Calculated properties

Q: What does DFT (LDA) give for the (110) surface of CsCl-type cesium hydride (slab thickness = 7.9 Å) (remark: doubtful: it includes the strain energy of another functional's geometry)?
A: The surface energy σ is 0.25 J/m^2.

Q: What does DFT-PBEsol give for the (010) surface of Ga5NiPdSr [Imm2, No. 44] (slab thickness = 10.7 Å)?
A: The surface energy σ is 1.19 J/m^2.

Q: What does optB86b-vdW give for the (10-10) surface of CaSr2O3 [P-3m1, No. 164] (slab thickness = 6.1 Å) (remark: doubtful: it includes the strain energy of another functional's geometry)?
A: The surface energy σ is 1.69 J/m^2.

Task: estimate the DFT-r2SCAN result for the (11-20) surface of CuPt3 [R-3m, No. 166] (slab thickness = 5.4 Å).
Answer: surface energy σ 2.18 J/m^2

Task: estimate the HSE03 result for the (001) surface of AlTi8 [I4/mmm, No. 139] (slab thickness = 5.9 Å) (remark: doubtful: it includes the strain energy of another functional's geometry).
Answer: surface energy σ 1.86 J/m^2

Q: What does DFT-PBEsol give for the (0001) surface of Ag2Pt3 [P-3m1, No. 164] (slab thickness = 11.8 Å)?
A: The surface energy σ is 1.31 J/m^2.

Task: estimate the DFT-PBEsol result for the (100) surface of Ni3Sn [I4/mmm] (5.6 Å film).
Answer: surface energy σ 1.94 J/m^2

Task: estimate the MEAM (force field) result for the (11-20) surface of Ni2CoFe [P-3m1, No. 164] (slab thickness = 3.7 Å).
Answer: surface energy σ 2.07 J/m^2